Simulation summary

| Formula | Symmetry | System | Functional | Remark | Result |
|---|---|---|---|---|---|
| Fe4Al3 | I4/mmm | (001) surface, 9.8 Å film | HSE06 hybrid DFT | doubtful: it includes the strain energy of another functional's geometry | surface energy 1.16 J/m2 |
| intermetallic Pd$_{2}$Au$_{2}$Ag$_{3}$ | #12 | (110) face, thickness t = 7.3 Å | DFT-LDA | doubtful: it includes the strain energy of another functional's geometry | surface energy 1.73 J/m2 |
| InAl5P2Sb4 | P1 | - | PBEsol0 | - | calculated max. energy gap near E$_{F}$ 1.667 eV; calculated E$_{gap}$ (HOMO-LUMO) 1.667 eV |
| intermetallic AuCu$_{4}$Mg$_{4}$ | #139 | - | r2SCAN meta-GGA | - | calculated density 6.587 g/cm^3; mean NN distance 2.651 Å; a-axis length 8.606 Å; cell parameter along the c axis 3.733 Å; average distance between Mg and its 12 nearest neighbours 2.826 Å |
| Ta2RuCo5 | Cmmm | - | DFT (PBEsol) | - | Debye temperature from elastic wave velocities 475.0 K |
| intermetallic LaYAu$_{4}$ | #123 | - | MACE-MPA-0 (machine-learned potential) | - | arithmetic mean of the Voigt and Reuss shear moduli 23.76 GPa; VRH-averaged elastic modulus E 64.77 GPa; elastic stiffness c11 104.6 GPa; elastic stiffness c12 53.79 GPa; elastic stiffness c13 64.85 GPa; elastic stiffness c33 147.8 GPa |
| lanthanum iridium germanide La$_{2}$IrGe$_{3}$ | #191 | K substituting for La (next to 12 Ge), 1 in every 8 substituted | PET-MAD-S 1.6 (machine-learned potential) | - | substitution energy 2.02 eV |
| Mo$_{2}$S$_{7}$SeV$_{2}$ | #1 | Bi substituting for Mo (next to 5 S and 1 Se), 1 in every 4 substituted | DFT-LDA | - | density of electronic states g(E) within roughly 0.4 eV on either side of the Fermi level 0.513 states/eV per atom |
| AgO$_{3}$Se | - | neutral Se vacancy defect in a sheet, 20-atom supercell, elemental reference states | TM | doubtful: it includes the strain energy of another functional's geometry | energy of formation 4.39 eV |
| O$_{4}$SbTl | #65 | (010) face, thickness t = 10.8 Å | AM05 | doubtful: it includes the strain energy of another functional's geometry | surface energy 0.34 J/m2 |
| Rb2KTlBr4 | P2/m | Cl substituting for Br (next to 2 K, 3 Rb and 1 Tl), 1 in 16 | HSE06 hybrid DFT | - | substitution energy -0.24 eV |
| cadmium mercury zinc selenide CdHgZnSe$_{3}$ | #1 | neutral Zn vacancy defect (site 1 of 2), 24-atom supercell, elemental reference states | BLYP | doubtful: it includes the strain energy of another functional's geometry | energy of formation 2.39 eV |
| strontium mercury oxide SrHgO$_{2}$ | - | film with its surfaces parallel to the (11-20) planes, ~12 Å thick, outermost Hg replaced by Mg | HSE06 hybrid DFT | - | calculated minimum direct band gap 3.586 eV |
| Fe7Ir | I4/mmm | - | PBEsol+SOC | - | magnetic moment per atom 2.27 μB per atom |
| TaPd | P4/nmm | Al substituting for Ta, 1 in 16 | DFT (PBEsol) | - | substitution energy -0.74 eV |
| cesium actinium yttrium telluride Cs$_{4}$Ac$_{3}$YTe$_{8}$ | #12 | - | r2SCAN meta-GGA | - | directional harmonic mean hole mass ⟨1/m$_{h}$*⟩⁻¹ 0.655 m0; E$_{mix}$ (ref. CsAcTe$_{2}$ and CsYTe$_{2}$, both P63/mmc) 12.24 meV/atom |